First-principles data

DFT-PBEsol gives ZnHgCd2Te3S (space group Pmm2, No. 25) an arithmetic mean of the Voigt and Reuss shear moduli of 16.46 GPa, a Young's modulus (Voigt–Reuss–Hill average) of 44.12 GPa, a maximum zone-centre vibrational frequency of the computational cell of 254.1 cm^-1, a Poisson's ratio (Hill) of 0.341, a longitudinal wave speed c_L in a polycrystal of 3.290 km s⁻¹ and an isotropic aggregate V_S of 1.618 km s⁻¹.
DFT-PBEsol predicts that VTlBa2O6 (space group I4/m, No. 87) has an arithmetic mean of the Voigt and Reuss shear moduli of 41.89 GPa, a Young's modulus (Voigt–Reuss–Hill average) of 114.4 GPa, an elastic constant C11 of 223.1 GPa, an elastic constant C12 of 95.85 GPa and an elastic constant C13 of 105.3 GPa.
DFT-PBEsol predicts that Sn2ZnMgO6 (space group Imm2, No. 44) has an arithmetic mean of the Voigt and Reuss shear moduli of 25.68 GPa, a Young's modulus (Voigt–Reuss–Hill average) of 69.76 GPa, a maximum zone-centre vibrational frequency of the computational cell of 729.2 cm^-1, a formation energy referenced to the Amm2 phases of ZnSnO3 and MgSnO3 of 1.061 meV atom⁻¹, a Poisson's ratio (Hill) of 0.358 and a longitudinal wave speed c_L in a polycrystal of 5.257 km s⁻¹.
PET-MAD-S 1.6 (machine-learned potential) gives ordered Ge0.5Sn0.5S2 (space group I-4, No. 82) an arithmetic mean of the Voigt and Reuss shear moduli of 10.63 GPa, a Young's modulus (Voigt–Reuss–Hill average) of 24.96 GPa, an elastic constant C11 of 26.61 GPa, an elastic constant C12 of -4.72 GPa, an elastic constant C13 of 21.60 GPa and an elastic constant C33 of 52.15 GPa.
MACE-MPA-0 (machine-learned potential) predicts that In6Hg3Hf2La (space group C2/m, No. 12) has an arithmetic mean of the Voigt and Reuss shear moduli of 27.09 GPa, a Young's modulus (Voigt–Reuss–Hill average) of 70.68 GPa, a Poisson's ratio (Hill) of 0.304, a longitudinal wave speed c_L in a polycrystal of 3.042 km s⁻¹, an isotropic aggregate V_S of 1.613 km s⁻¹ and a θ_D from the mean sound velocity of 186.7 K.
PET-OMAD-S (machine-learned potential) gives Ga2AlP2N (space group I-4m2) an arithmetic mean of the Voigt and Reuss shear moduli of 50.80 GPa, a Young's modulus (Voigt–Reuss–Hill average) of 130.9 GPa, an elastic constant C11 of 180.4 GPa, an elastic constant C12 of 44.91 GPa, an elastic constant C13 of 82.59 GPa and an elastic constant C33 of 144.2 GPa.
MACE-MPA-0 (machine-learned potential) predicts that Co8LuYb3 (space group P-4m2, No. 115) has an arithmetic mean of the Voigt and Reuss shear moduli of 27.88 GPa, a Young's modulus (Voigt–Reuss–Hill average) of 76.57 GPa, a maximum zone-centre vibrational frequency of the computational cell of 240.0 cm^-1, a formation energy referenced to the Fd-3m phases of YbCo2 and LuCo2 of -27.34 meV atom⁻¹, a Poisson's ratio (Hill) of 0.373 and a longitudinal wave speed c_L in a polycrystal of 3.574 km s⁻¹.
GAM gives AuCs5O2Te (space group P4/mmm, No. 123) an arithmetic mean of the Voigt and Reuss shear moduli of 6.41 GPa, a Young's modulus (Voigt–Reuss–Hill average) of 17.03 GPa, an elastic constant C11 of 27.18 GPa, an elastic constant C12 of 7.91 GPa and an elastic constant C13 of 11.14 GPa.
PET-OMat-S (machine-learned potential) predicts that BaSbAsBi (space group Cm, No. 8) has an arithmetic mean of the Voigt and Reuss shear moduli of 8.56 GPa, a Young's modulus (Voigt–Reuss–Hill average) of 23.08 GPa, a maximum zone-centre vibrational frequency of the computational cell of 182.2 cm^-1, a formation energy referenced to the C2/m phases of BaAs2Bi and BaSb2Bi of 7.514 meV atom⁻¹, a Poisson's ratio (Hill) of 0.348 and a longitudinal wave speed c_L in a polycrystal of 2.398 km s⁻¹.
DFT-r2SCAN predicts that Sn4SSe2Te (space group Cmmm, No. 65) has an arithmetic mean of the Voigt and Reuss shear moduli of 30.55 GPa, a Young's modulus (Voigt–Reuss–Hill average) of 76.52 GPa, a Poisson's ratio (Hill) of 0.253, a longitudinal wave speed c_L in a polycrystal of 3.943 km s⁻¹, an isotropic aggregate V_S of 2.269 km s⁻¹ and a θ_D from the mean sound velocity of 247.9 K.
rVV10 predicts that AlNaP2S6 (space group C2, No. 5) has an arithmetic mean of the Voigt and Reuss shear moduli of 17.16 GPa, a Young's modulus (Voigt–Reuss–Hill average) of 43.36 GPa, a maximum zone-centre vibrational frequency of the computational cell of 530.5 cm^-1 and a Poisson's ratio (Hill) of 0.263.
PET-OMAD-S (machine-learned potential) gives SrMg2As2 (space group C2/m) an arithmetic mean of the Voigt and Reuss shear moduli of 35.38 GPa, a Young's modulus (Voigt–Reuss–Hill average) of 85.05 GPa, a maximum zone-centre vibrational frequency of the computational cell of 306.1 cm^-1, a Poisson's ratio (Hill) of 0.202, a longitudinal wave speed c_L in a polycrystal of 4.948 km s⁻¹ and an isotropic aggregate V_S of 3.024 km s⁻¹.
PET-OMAD-S (machine-learned potential) predicts that ZnRh2Mo (space group I4/mmm, No. 139) has an arithmetic mean of the Voigt and Reuss shear moduli of 93.27 GPa, a Young's modulus (Voigt–Reuss–Hill average) of 247.4 GPa, an elastic constant C11 of 312.6 GPa, an elastic constant C12 of 196.0 GPa, an elastic constant C13 of 195.0 GPa and an elastic constant C33 of 337.1 GPa.
rev-vdW-DF2 predicts that ZrSnPtS4Se2 (space group Cm) has an arithmetic mean of the Voigt and Reuss shear moduli of 14.96 GPa, a Young's modulus (Voigt–Reuss–Hill average) of 39.04 GPa, a maximum zone-centre vibrational frequency of the computational cell of 368.2 cm^-1 and a Poisson's ratio (Hill) of 0.305.
DFT-PBEsol gives AgYSe2 (space group Pmm2, No. 25) an arithmetic mean of the Voigt and Reuss shear moduli of 24.19 GPa, a Young's modulus (Voigt–Reuss–Hill average) of 63.56 GPa, a Poisson's ratio (Hill) of 0.314, a longitudinal wave speed c_L in a polycrystal of 3.694 km s⁻¹, an isotropic aggregate V_S of 1.925 km s⁻¹ and a θ_D from the mean sound velocity of 226.9 K.
MACE-MPA-0 (machine-learned potential) predicts that Al2GaInSb4 (space group Cm, No. 8) has an arithmetic mean of the Voigt and Reuss shear moduli of 22.85 GPa, a Young's modulus (Voigt–Reuss–Hill average) of 59.15 GPa, a Poisson's ratio (Hill) of 0.294, a H_V (empirical estimate) of 3.450 GPa, a longitudinal wave speed c_L in a polycrystal of 4.038 km s⁻¹ and an isotropic aggregate V_S of 2.179 km s⁻¹.
PET-MAD-S 1.6 (machine-learned potential) gives NbRuIr2 (space group P4/mmm) an arithmetic mean of the Voigt and Reuss shear moduli of 165.7 GPa, a Young's modulus (Voigt–Reuss–Hill average) of 411.2 GPa, an elastic constant C11 of 413.0 GPa, an elastic constant C12 of 202.6 GPa, an elastic constant C13 of 181.9 GPa and an elastic constant C33 of 419.4 GPa.
SevenNet-0 (machine-learned potential) gives Sc4Al3GaO12 (space group P-1) an arithmetic mean of the Voigt and Reuss shear moduli of 95.14 GPa, a Young's modulus (Voigt–Reuss–Hill average) of 245.2 GPa, a Poisson's ratio (Hill) of 0.288, a longitudinal wave speed c_L in a polycrystal of 8.490 km s⁻¹, an isotropic aggregate V_S of 4.630 km s⁻¹ and a θ_D from the mean sound velocity of 719.1 K.
PET-OMAD-S (machine-learned potential) predicts that Ag2Se (space group Pnma) has an arithmetic mean of the Voigt and Reuss shear moduli of 15.93 GPa, a Young's modulus (Voigt–Reuss–Hill average) of 44.50 GPa, an E − E(P212121) of 19.94 meV atom⁻¹, a Poisson's ratio (Hill) of 0.397, a longitudinal wave speed c_L in a polycrystal of 3.330 km s⁻¹ and an isotropic aggregate V_S of 1.378 km s⁻¹.
PET-OMat-S (machine-learned potential) gives LaRuZnB2 (space group I-4m2) an arithmetic mean of the Voigt and Reuss shear moduli of 57.85 GPa, a Young's modulus (Voigt–Reuss–Hill average) of 148.2 GPa, an elastic constant C11 of 198.9 GPa, an elastic constant C12 of 83.52 GPa, an elastic constant C13 of 80.36 GPa and an elastic constant C33 of 141.5 GPa.
PET-OMAD-S (machine-learned potential) predicts that Al3Co2Mo (space group P4/mmm, No. 123) has an arithmetic mean of the Voigt and Reuss shear moduli of 80.55 GPa, a Young's modulus (Voigt–Reuss–Hill average) of 210.1 GPa, an elastic constant C11 of 275.0 GPa, an elastic constant C12 of 119.5 GPa, an elastic constant C13 of 157.7 GPa and an elastic constant C33 of 198.2 GPa.
PET-OMat-S (machine-learned potential) predicts that CuRuTi2 (space group Fm-3m, No. 225) has an arithmetic mean of the Voigt and Reuss shear moduli of 35.94 GPa, a Young's modulus (Voigt–Reuss–Hill average) of 100.5 GPa, an elastic constant C11 of 186.4 GPa, an elastic constant C12 of 153.2 GPa, an elastic constant C44 of 59.86 GPa and a Poisson's ratio (Hill) of 0.398.
DFT-PBEsol gives RhRb3F6 (space group R-3, No. 148) an arithmetic mean of the Voigt and Reuss shear moduli of 6.08 GPa, a Young's modulus (Voigt–Reuss–Hill average) of 17.19 GPa, an elastic constant C11 of 52.77 GPa, an elastic constant C12 of 30.78 GPa, an elastic constant C13 of 23.29 GPa and an elastic constant C33 of 43.74 GPa.
PET-OMAD-S (machine-learned potential) predicts that Ti3CN2 (space group P-3m1, No. 164) has an arithmetic mean of the Voigt and Reuss shear moduli of 175.6 GPa, a Young's modulus (Voigt–Reuss–Hill average) of 431.1 GPa, an elastic constant C11 of 489.7 GPa, an elastic constant C12 of 140.3 GPa, an elastic constant C13 of 164.6 GPa and an elastic constant C33 of 457.2 GPa.